Simulation summary

- Pt2AlGe (P21/c), (100) surface, slab: large: BEEF-vdW, on RPBE's structures H adsorption energy (BEEF-vdW) -0.05 eV, BEEF-vdW adsorption energy of CO -0.43 eV, BEEF-vdW adsorption energy of H relative to that of CO 0.38 eV
- W₁₂Y₁₁SbO₄₈ (P1): r2SCAN+U volumetric mass density 7.19 g cm⁻³, E_compound − E_competing phases 91 meV/atom
- Sn₂Ir₃Gd (P6mm): r²SCAN volume 20.0 Å^3/atom
- Cr₅O₁₂ (Pbcn): r2SCAN+U net magnetization 0.00 Bohr magnetons per atom
- Ti₃MnGeO₁₀ (C2/m): r2SCAN+U bulk modulus 192 GPa
- K3NaSn4O6 (R3): HSE computed minimum direct band gap 1.62 eV, computed fundamental gap including spin–orbit effects 1.51 eV
- CuGe₂N₃ (Cmc2₁): r2SCAN+rVV10 volumetric mass density 6.24 g cm⁻³, E_compound − E_competing phases 97 meV/atom, atomization energy per atom 4.52 eV per atom
- K2BaGa4Si8Te24 (P222): HSE computed energy band gap 0.86 eV
- Co₁₁Fe₇ (Cmmm), compare: mixture: GGA-PBEsol PBEsol band gap 0.00 eV
- Nb₃SrO₆ (P6̄): r²SCAN (remark: the magnetic order is undecided) net magnetization 0.02 Bohr magnetons per atom
- Ta₂TiC₃ (I4/mmm): r²SCAN volume 10.8 Å^3/atom
- SrSiB₂O₆ (Ibam): r²SCAN shear modulus 33 GPa, Young's modulus of elasticity 87 GPa
- AlMgGeN₃ (P2₁): HSEsol net magnetization 0.00 Bohr magnetons per atom
- Ca₁₃KSb₇ (P4/nmm): r2SCAN+rVV10 shear modulus 25 GPa, Young's modulus of elasticity 60 GPa
- W₇O₁₆ (Imm2): r2SCAN+U heat of formation -2.01 eV per atom
- ScAgCs₂I₆ (I4/m): r²SCAN volumetric mass density 4.72 g cm⁻³, E_compound − E_competing phases 28 meV/atom, atomization energy per atom 2.95 eV per atom